DFT results

SiH₂CH₃ on the Si-terminated CoSi₂(111) surface bearing 3.4 acetylacetonate ligands per nm², 1.49 nm² cell, acac: acetylacetonate; rev-vdW-DF2 (remark: the surface itself rearranges; the layer has a lower arrangement that the search missed); net Bader charge of the adsorbate: -0.07 e; adsorption-induced work function change: 0.09 eV; wavenumber of the stiffest harmonic adsorbate mode: 3097 cm^-1
CHCC adsorbate on the IrAl(110) slab with mixed Al–Ir termination and a pre-existing Al adlayer of 15.6 atoms/nm², cell cross-section 1.02 nm^2; rev-vdW-DF2 (remark: the surface itself rearranges); net Bader charge of the adsorbate: -2.30 e; adsorption-induced work function change: -0.16 eV; wavenumber of the stiffest harmonic adsorbate mode: 3108 cm^-1